DFT results

HSE06 on r2SCAN+rVV10 geometries predicts that an unsupported 6-cation-layer (100) slab cleaved from ferroelectric o-ZrO2 (Pca21) (polar axis along c, 2 NH3 adsorbed on each surface per 26 Å² cell) (remark: not checked against measurements; sensitive to the arrangement of H) has a magnitude of the difference between its faces' vacuum levels of 0.00 eV and a change in ionisation energy from the bare film (from the bulk band edge, mean of both faces) of -3.55 eV.
r2SCAN+rVV10 gives a free-standing (-111) film of 5 cation layers cut from monoclinic (P21/c) Hf0.5Zr0.5O2 (Hf and Zr in alternate planes, with 1 NH3 taken up on each face per 44 Å² cell) (remark: not checked against measurements; sensitive to the arrangement of H) a magnitude of the difference between its faces' vacuum levels of 0.01 eV and a change in ionisation energy from the bare film (from the bulk band edge, mean of both faces) of -1.53 eV.
LDA on r2SCAN+rVV10 geometries predicts that a free-standing HfO2 slab (parent phase: non-polar orthorhombic Pbcn, orientation: (100), cation layers: 6) (indexing cell 4.9 Å × 5.7 Å × 5.2 Å, H2O uptake of 2 per 30 Å² per side) (remark: not checked against measurements; sensitive to the arrangement of H) has a magnitude of the difference between its faces' vacuum levels of 0.00 eV.